| crystal | symmetry | case | method | remark | result |
|---|---|---|---|---|---|
| monoclinic Sr2NiPdSe4 | C2/m | - | mBEEF | doubtful: it includes the strain energy of another functional's geometry | energy relative to the composition-weighted average of SrPdSe2 and SrNiSe2 in their Cmcm forms 2.163 meV/atom |
| trigonal AcCuTeO6 | P312 | (11-20)-oriented surface, thickness t = 5.2 Å | hybrid DFT (HSE06) | - | computed smallest valence-to-conduction band gap at the same k-point 2.563 eV; maximum local spin moment 0.000 Bohr magnetons |
| tetragonal FrLiMgTe2 | I-4m2 | (100)-oriented surface, thickness t = 11.5 Å | BEEF-vdW | doubtful: the cells may differ in a second way, such as a distortion that only some of them made, so their differences needn't come from the stated change | computed energy gap 1.35 eV |
| trigonal Zr3CoAl3Sn2 | P31m | neutral Co-on-Sn antisite (CoSn), 27-atom cell, chemical potentials of the pure elements | optB88-vdW | doubtful: it includes the strain energy of another functional's geometry | E_f -0.32 eV |
| monoclinic La2Zn5Sn | P2_1/m | Y at the La position (YLa) (15-fold site), 1 of 8 replaced | optPBE-vdW | doubtful: it includes the strain energy of another functional's geometry | ΔE_sub 0.14 eV |
| orthorhombic Nb6Ta4MoTi | Imm2 | - | DFT (r2SCAN) | - | mass per unit volume 11.12 g/cm³; avg. NN distance rNN 2.810 Å; unit cell dimension a 4.629 Å; b-axis lattice constant 6.583 Å; c-axis length 13.96 Å; avg. distance from Mo to its 8 NNs 2.798 Å |
| Ca2Pd4AlGe3 | P-4m2 | neutral Pd vacancy (site 3 of 3), 30-atom cell, from the pure elements | DFT (PBEsol) | - | E_f 1.85 eV |
| Nb2Ni | I4/mcm | (100) surface, 6.2 Å film | DFT (LDA) | - | computed energy gap 0.00 eV |
| NbRu2Al | Fm-3m | - | r2SCAN+rVV10 | - | density of states within about 0.4 eV of the Fermi energy 0.075 states/eV per atom |
| AuAgIn | P3m1 | Zn substituting for In (site 4 of 4), 1 in 16 | DFT (LDA) | - | density of states within about 0.4 eV of the Fermi energy 0.294 states/eV per atom |
| orthorhombic Zr2Ru3PdSi3 | Amm2 | (110)-oriented surface, thickness t = 5.3 Å | DFT (r2SCAN) | - | work function 3.89 eV |
| orthorhombic Hf2ZrO | Pnna | - | DFT (r2SCAN) | - | formation energy per atom -1.47 eV atom⁻¹ |
| Li2AuSn2 | I41/amd | (001) surface, 19.6 Å film | DFT (PBEsol) | - | computed energy gap 0.00 eV |
| hexagonal YTlSeTe | P-6m2 | neutral Se self-interstitial (Se_i), 32-atom cell, chemical potentials of the pure elements | DFT (r2SCAN) | - | E_f 0.45 eV |
| monoclinic NbWTi4Si2C8 | Pm | - | DFT (r2SCAN) | - | formation energy per atom -0.15 eV atom⁻¹ |
| monoclinic La2Pd6BSn | C2/m | - | HISS | - | density of states within about 0.4 eV of the Fermi energy 0.399 states/eV per atom |